r2SCAN predicts that a Ga atom (neighbours O at 1.79, 1.83, 1.83 and 1.89 Å; nearest metal Ga at 3.08 Å; 3.79 Å from the defect) at interstitial H (charge +1; as a hydroxyl; nearest metals Ga at 2.4 Å, Zn at 2.5 Å, In at 2.7 Å, Ga at 2.8 Å and In at 3.1 Å) in non-crystalline InGaZnO4 (remark: not checked against measurements; a learned potential made the glass; without the cell's charged background, about 0.2 eV higher per unit of positive charge; with the core hole its sign may differ) has a ΔEB(Ga 1s, initial state) with respect to the pristine-film Ga average of 0.21 eV and an initial-state chemical shift of the Ga 1s XPS binding energy from the same atom's defect-free value of 0.47 eV.